Calculations on a pair made of antisite Si on the C sublattice and a C interstitial in 4H-SiC (4H polytype, charge +1, spin 1/2, on the quasi-cubic site of C, about Cs symmetry, nucleus: Si with 4 C at 1.85 to 1.88 Å, 2.76 Å from the atom with the most spin, mean of 2 alike) with HSE06 (remark: this charge is never the stable one) yield a spin density integrated over the atom's Voronoi cell of 0.040 electrons, a PAW-sphere s spin population of the atom of 0.010 electrons, an atomic p spin population ρ_p (PAW sphere) of 0.024 electrons and an integrated d spin density inside the atomic PAW sphere of 0.003 electrons.
With DD-PBE0 on HSE06 geometries, we obtain for Cr at the Zr position in monoclinic ZrO2 (space group P21/c) (charge -1, spin 3/2, about C1 symmetry, nucleus: Zr with 7 O at 2.05 to 2.27 Å, 3.12 Å from the atom with the most spin) a spin density integrated over the atom's Voronoi cell of 0.002 electrons.